* β-Si₃N₄(0001) terminated with 6.0 NH₂ and 6.0 NH groups per nm², reaction N-H* + SiHMe(OEt)2 → N-SiHMe(OEt)* + EtOH (first ligand exchange), simulation cell of area 1.50 nm²: HSE06-D3(BJ)//r2SCAN+rVV10 with a ωB97M-V cluster correction (remark: r2SCAN+rVV10 missed its lab check on barriers; a higher saddle may lie on the way) activation barrier (from the adsorbed state) 1.39 eV, transition-state energy (relative to the separated reactants) 0.65 eV, reverse barrier (from the adsorbed products) 0.83 eV, overall barrier (largest rise from any state to a later one, desorption included) 1.39 eV
* HfAl₂O₅ in non-crystalline form, reaction Al-O + H2 → Al-H + H-O of one molecule with one Al-O bond, single 1.8 Å bond picked for low TS energy, attacked Al 4-fold coordinated by O, leaving O 3-fold coordinated by Al with its other bonds at 120° and 131° to this one: PBE0-D3(BJ) on r2SCAN+rVV10 geometries (remark: barely checked against measurements; a learned potential made the glass; other bonds change too; probably about 0.2 eV too low, to judge by coupled cluster on molecules; the search is unsure in glasses with a metal) activation barrier (from the molecule's lowest state beside the bond) 0.20 eV
* (110) surface of CuCl, ligand transfer Cl* + Zn(CH3)2 → CH3* + ZnCl(CH3), which hands CH3 to a top Cu atom (originally bonded to 3 Cl), cell area 1.60 nm²: ωB97M-V//r2SCAN+rVV10 (remark: r2SCAN+rVV10 missed its lab check on barriers; a lower path may exist; the whole slab distorted, so it may not be the real surface) activation barrier (from the adsorbed state) 0.71 eV, transition-state energy (relative to the separated reactants) 0.40 eV, reverse barrier (from the adsorbed products) 0.54 eV
* α-cristobalite SiO₂(101) with a single-silanol density of 4.9 nm⁻², reaction O-Zr(C5H5)(NMe2)2* + H2O2 → O-Zr(C5H5)(NMe2)(OOH)* + HNMe2 (co-reactant's ligand exchange; following O-H* + ZrCp(NMe2)3 → O-Zr(C5H5)(NMe2)2* + HNMe2; the grafted Zr is bonded to one O of the surface), simulation cell of area 1.63 nm²: HSE06-D3(BJ)//r2SCAN+rVV10 with a ωB97M-V cluster correction (remark: r2SCAN+rVV10 missed its lab check on barriers; a barrierless path may exist; a lower path may exist) activation barrier (from the adsorbed state) 0.03 eV, transition-state energy (relative to the separated reactants) -0.30 eV, reverse barrier (from the adsorbed products) 1.02 eV, overall barrier (largest rise from any state to a later one, desorption included) 0.64 eV